{"compound": "PbGe2Te3", "space_group": "Cm", "method": "GGA-PBEsol", "Debye temperature derived from elastic moduli [K]": 178.6}